compound  space group  system  method  remark  result
Nb₂N (diniobium nitride)  P3̄1m  Pd on the N site (PdN), energetically preferred site among the inequivalent ones  PBEsol on r²SCAN geometries  not checked against measurements  heat of solution of palladium (references: bulk Pd, N₂) 7.46 eV
interstitial Sn in amorphous SiBCN containing 8% H  -  charge state 0, ground-state site in each structural model, averaged over models  HSE06 on r²SCAN geometries  not checked against measurements; the glass is a bond-switching model; the guest binds to a flaw of the glass in some cells; the glass settled further in some cells  solution energy relative to a free tin atom -2.76 eV
Ti₂AlN  P6₃/mmc  B bound to the Ti vacancy, B next to 4 Al and 5 Ti, one Al atom moved from its own site to a site of Ti, including the vacancy's formation, B taken from α-rhombohedral B, removed Ti referred to the pure element  PBEsol on rescaled r²SCAN geometries  not checked against measurements  E_sol (no ZPE) 4.17 eV
Ti₂N (dititanium nitride)  P4₂/mnm  I at an interstitial site (Iᵢ), most stable site, I next to 8 Ti and 3 N, host Ti/N displaced off the lattice sites, I taken from I2 gas  PBEsol on rescaled r²SCAN geometries  not checked against measurements; the lowest interstitial has a host atom off its site, which may take a high barrier to reach; in the undisturbed crystal it would dissolve less, bind to vacancies more strongly and perhaps move faster; the small cell strains the interstitial, raising its energy  E_sol (no ZPE) 6.26 eV; energy of dissolution (r2SCAN ZPVE included) 6.29 eV
interstitial Ga in amorphous Al₃O₃N  -  charge +2, Fermi level at the gap centre, ⟨lowest-energy site⟩ averaged over the simulation cells  r²SCAN+rVV10 on r²SCAN geometries  not checked against measurements; a learned potential made the glass  heat of solution relative to bulk Ga 1.77 eV; solution energy relative to a free gallium atom -1.26 eV
TiB₂ (titanium diboride)  P6/mmm  F bound to the B vacancy, F with 3 Ti and 4 B neighbors, incl. vacancy formation, μ_F from HF with H₂ released, μ_B from pure B  r²SCAN+rVV10 on rescaled r²SCAN geometries  not checked against measurements  E_sol (no ZPE) 6.22 eV; energy of dissolution (r2SCAN ZPVE included) 6.19 eV
NiSi (nickel monosilicide)  Pnma  O bound to the Ni vacancy, O coordination: 3 Si, incl. E_f(V_Ni) vs. elemental Ni, O source: O₂ gas  r²SCAN  not checked against measurements  E_sol (no ZPE) -0.08 eV; ZPE-corrected solution energy -0.04 eV
ScAl  Pm3̄m  Bi on the Sc site (BiSc)  RPBE on r²SCAN geometries  not checked against measurements; may not be converged with the cell's size  heat of solution of bismuth (references: bulk Bi and bulk Sc) 2.19 eV
a-ZnSnO₃  -  one H2 molecule, min.-energy site, 1 cell, d(center–nearest atom) = 2.42 Å in pristine glass, min. contact d(H···O) = 2.18 Å  PBE0-D3(BJ) on r²SCAN+rVV10 geometries  not checked against measurements; a learned potential made the glass; for the intact gas, which may also react with the glass  solution energy (relative to the free gas, negative if bound) 0.12 eV
Mo₂C (dimolybdenum carbide)  Pbcn  Pd on the Mo site (PdMo)  PBEsol on r²SCAN geometries  not checked against measurements  heat of solution of palladium (references: bulk Pd and bulk Mo) 1.56 eV
MoN (molybdenum mononitride)  Pnma  Br bound to the Mo vacancy, V_Mo-trapped Br, 5 Mo/6 N coordination, host N relaxed away from lattice sites, V_Mo formation counted, referenced to Br₂(g) and pure Mo  PBEsol on rescaled r²SCAN geometries  not checked against measurements; the defect's cell may have distorted, which slightly raises its energy; the small cell strains the trapped impurity, raising its energy  E_sol (no ZPE) 6.70 eV; energy of dissolution (r2SCAN ZPVE included) 6.73 eV
RuSi (ruthenium monosilicide)  Pm3̄m  Cd on the Si site (CdSi)  optB86b-vdW on r²SCAN geometries  not checked against measurements; may not be converged with the cell's size  heat of solution of cadmium (references: bulk Cd and bulk Si) 1.97 eV
NiSi2  Fm-3m  Ga on Si's site, rich limits set by the pure elements or spontaneous vacancies, ignoring other compounds  optB86b-vdW on r²SCAN geometries  not checked against measurements  dissolution energy of Ga from bulk Ga (Ni-rich) -0.73 eV; dissolution energy of Ga from bulk Ga (Si-rich) -0.23 eV
TaB₂ (tantalum diboride)  P6/mmm  Mo at an interstitial site (Moᵢ)  optB86b-vdW on r²SCAN geometries  not checked against measurements; it pushes an atom of B off its site  dissolution energy of Mo, referenced to bulk Mo 9.20 eV
V₂AlC (vanadium aluminum carbide)  P6₃/mmc  Na at an interstitial site (Naᵢ)  PBEsol on r²SCAN geometries  not checked against measurements  dissolution energy of Na, referenced to bulk Na 6.31 eV
Ta₄N₃  I4/mmm  Pd on the N site (PdN), B1-derived structure with ordered vacancies, energetically preferred inequivalent site  optB86b-vdW on r²SCAN geometries  not checked against measurements  heat of solution of palladium (references: bulk Pd, N₂) 6.94 eV
a-SnO₂  -  one triplet O2 molecule, min.-energy site, 1 cell, d(center–nearest atom) = 2.3 Å in pristine glass, min. contact d(O···O) = 2.39 Å  PBE0-D3(BJ) on r²SCAN+rVV10 geometries  not checked against measurements; a learned potential made the glass; the search can miss sites where the gas takes an electron or reacts  solution energy (relative to the free gas, negative if bound) 0.97 eV
WC (tungsten carbide)  P6̄m2  B bound to the C vacancy, B adjacent to 6 W and 2 C, including the cost of creating the vacancy, alpha-rhombohedral boron as B source, elemental reservoir for the removed C  r²SCAN+rVV10 on rescaled r²SCAN geometries  not checked against measurements  E_sol (no ZPE) 0.82 eV
V2N  P-31m  Si on N's site, the lowest of the inequivalent sites, rich limits set by the pure elements or spontaneous vacancies, ignoring other compounds  PBEsol on r²SCAN geometries  not checked against measurements  dissolution energy of Si from bulk Si (V-rich) 2.40 eV; dissolution energy of Si from bulk Si (N-rich) 5.77 eV
an extra Nb atom in amorphous Ti42Si8N50  -  relaxed from the largest voids, mean over sites  PBEsol on r²SCAN geometries  not checked against measurements; a learned potential made the glass  heat of solution relative to bulk Nb -0.77 eV
a-GeO₂  -  one He atom, min.-energy site, 1 cell, d(center–nearest atom) = 3.21 Å in pristine glass, min. contact d(He···O) = 3.21 Å  r²SCAN+rVV10  not checked against measurements; a learned potential made the glass  solution energy (relative to the free gas, negative if bound) -0.04 eV; zero-point energy (ZPE) contribution to the energy of solution 0.01 eV
interstitial B in amorphous Ti₄₇N₃₃O₂₀  -  atom relaxed after insertion at the largest voids, unweighted mean over sites  PBEsol on r²SCAN geometries  not checked against measurements; a learned potential made the glass  heat of solution relative to bulk B 0.67 eV
ZrC (zirconium carbide)  Fm3̄m  Ti on the Zr site (TiZr)  optB86b-vdW on r²SCAN geometries  not checked against measurements  heat of solution of titanium (references: bulk Ti and bulk Zr) 0.59 eV
MoSi₂ (molybdenum disilicide)  I4/mmm  Pd at an interstitial site (Pdᵢ)  r²SCAN  not checked against measurements; may not be converged with the cell's size  dissolution energy of Pd, referenced to bulk Pd 4.12 eV
interstitial Zr in amorphous Ru₈₀P₂₀  -  atom relaxed after insertion at the largest voids, unweighted mean over sites  r²SCAN  not checked against measurements; a learned potential made the glass  heat of solution relative to bulk Zr -0.97 eV
interstitial Bi in a-SiN:H with 20 at.% H  -  charge state 0, ground-state site in each structural model, averaged over models  r²SCAN  not checked against measurements; the glass is a bond-switching model  heat of solution relative to bulk Bi 2.01 eV; solution energy relative to a free bismuth atom -0.27 eV
an extra Ir atom in amorphous HfAl2O5  -  charge +3, Fermi level at mid-gap, mean over cells' lowest sites  DD-PBE0 on r²SCAN geometries  not checked against measurements; a learned potential made the glass; the glass settled further in some cells  solution energy relative to a free iridium atom -2.61 eV
WN  Pm-3m  interstitial Ir  optB86b-vdW on r²SCAN geometries  not checked against measurements; it pushes an atom of W off its site  dissolution energy of Ir, referenced to bulk Ir 2.71 eV
interstitial Zn in amorphous GeO₂  -  charge +2, Fermi level at the gap centre, ⟨lowest-energy site⟩ averaged over the simulation cells  r²SCAN  not checked against measurements; a learned potential made the glass  heat of solution relative to bulk Zn -0.78 eV; solution energy relative to a free zinc atom -2.25 eV
interstitial K in amorphous W₄N  -  atom relaxed after insertion at the largest voids, unweighted mean over sites  PBEsol on r²SCAN geometries  not checked against measurements; a learned potential made the glass  heat of solution relative to bulk K 4.29 eV
a-LaAlO₃  -  one H2 molecule, min.-energy site, 1 cell, d(center–nearest atom) = 2.44 Å in pristine glass, min. contact d(H···O) = 2.28 Å  r²SCAN on r²SCAN+rVV10 geometries  not checked against measurements; a learned potential made the glass; a structure isn't fully relaxed  solution energy (relative to the free gas, negative if bound) 0.10 eV
interstitial W atom in hydrogenated amorphous carbon (a-C:H) containing 36 at.% H  -  charge state 0, ground-state site in each structural model, averaged over models  HSE06 on r²SCAN geometries  not checked against measurements; the glass is a bond-switching model; the glass settled further in some cells; an electronic state is unsure  solution energy relative to a free tungsten atom -4.45 eV